Mn3As in Cmcm by r2SCAN meta-GGA => atomic volume 15.3 Å³ per atom
NbCoAs in Pnma by r2SCAN+rVV10 => atomic volume 13.8 Å³ per atom
AlLaCaO4 in I4mm by HSE06 hybrid DFT => atomic volume 12.0 Å³ per atom
ErTiP in P4/nmm by r2SCAN meta-GGA => atomic volume 18.3 Å³ per atom